Calculated properties

Compound & Symmetry & Method & Tuned share of exact exchange at short range [%] & Spread of the Wannier function that it's tuned on [Å²] \\
\hline
monoclinic lutetium tantalate & P2/c, No. 13 & an optimally tuned hybrid (PBE-based) & 26.4 & 1.08 \\
orthorhombic cesium zirconate & Cmcm, No. 63 & an optimally tuned hybrid (PBE-based) & 23.7 & 1.58 \\
orthorhombic GaMg$_2$AgS$_4$ & Pmn2$_1$, No. 31 & an optimally tuned hybrid (PBE-based) & 34.1 & 2.13 \\
Cs2CaH4 & I4/mmm & an optimally tuned hybrid (PBE-based) & 42.8 & 2.33 \\